First-principles data

1. B5 O12 Yb3 [Pmna]: r2SCAN meta-GGA electrons per atom (filled shells, Yb 5d) 1.1, band centre from the valence band top (filled shells, Yb 5d) -3.46 eV, electrons per atom (filled shells, Yb 4f) 13.1, band centre from the valence band top (filled shells, Yb 4f) -1.39 eV, electrons per atom (filled shells, B 2p) 1.1, band centre from the valence band top (filled shells, B 2p) -5.73 eV